According to DFT-r2SCAN, LaHg₃Al (space group I4mm) ((001) biaxial strain, ε = -1%) has an average volume per atom of 23.9 Å3/atom.